A Ga atom (bonded to 5 O at 1.91 to 1.98 Å) in amorphous In-Ga-O with In:Ga = 1:5 (undefected host, quenched structure no. 5) was studied in r2SCAN with semicore states (remark: such values missed their lab check; a learned potential made the glass), where its NQCC C_Q for Ga-71 equals 18.1 MHz.
Within LAK on r2SCAN geometries, a Ga atom (bonded to 4 O at 1.85 to 1.86 Å) in amorphous In-Ga-O with In:Ga = 1:2 (undefected host, quenched structure no. 8) (remark: such values missed their lab check; a learned potential made the glass) is found to have a NQCC C_Q for Ga-71 of -7.1 MHz.
Within r2SCAN with semicore states, a Ga atom (bonded to 4 O at 1.85 to 1.89 Å) in Ga₂O₃ in the amorphous state (undefected host, quenched structure no. 5) (remark: such values missed their lab check; a learned potential made the glass; the sign means little, as η is near 1) is found to have a NQCC C_Q for Ga-71 of -19.0 MHz.
A Ga atom (bonded to 4 O at 1.84 to 1.88 Å) (the lower in coupling of 2 such) in amorphous indium gallium zinc oxide with an atomic ratio of In:Ga:Zn = 2:3:1 (undefected host, quenched structure no. 7) was studied in r2SCAN with semicore states (remark: such values missed their lab check; a learned potential made the glass), where its NQCC C_Q for Ga-71 equals -17.5 MHz.
A Ga atom (bonded to 4 O; 2.64 Å from the defect) at an O vacancy holding two H (charge 0; as two H on metals; the missing O was bonded to 1 In, 1 Ga and 1 Zn; nearest metals Ga at 1.7 Å, Zn at 2.1 Å, In at 2.3 Å, Ga at 3.3 Å and Ga at 3.7 Å) in amorphous indium gallium zinc oxide with an atomic ratio of In:Ga:Zn = 1:4:1 was studied in r2SCAN (remark: such values missed their lab check; a learned potential made the glass), where its NQCC C_Q for Ga-71 equals -13.5 MHz and its asymmetry parameter η of the electric field gradient tensor equals 0.66.
A Ga atom (bonded to 5 O at 1.86 to 2.11 Å) in amorphous Ga-Zn-O with Ga:Zn = 1:1 (undefected host, quenched structure no. 7) was studied in r2SCAN with semicore states (remark: such values missed their lab check; a learned potential made the glass), where its NQCC C_Q for Ga-71 equals 18.1 MHz.
Within LAK on r2SCAN geometries, a Ga atom (bonded to 4 O; 3.05 Å from the defect) at an O vacancy (charge +2; the missing O was bonded to 2 Ga and 1 Zn; nearest metals Ga at 2.0 Å, Ga at 2.4 Å, Zn at 2.9 Å, Ga at 3.0 Å and Zn at 3.7 Å) in amorphous Ga-Zn-O with Ga:Zn = 2:1 (remark: such values missed their lab check; a learned potential made the glass; includes a lasting rearrangement of the glass) is found to have a NQCC C_Q for Ga-71 of -14.4 MHz.
A Ga atom (bonded to 5 O; 3.93 Å from the defect) at an O vacancy (charge +2; the missing O was bonded to 3 Ga; nearest metals Ga at 1.8 Å, Ga at 2.4 Å, Ga at 2.6 Å, Ga at 2.9 Å and Ga at 3.3 Å) in amorphous Ga-Zn oxide (Ga:Zn = 5:1) was studied in LAK on r2SCAN geometries (remark: such values missed their lab check; a learned potential made the glass; includes a lasting rearrangement of the glass), where its NQCC C_Q for Ga-71 equals -28.0 MHz.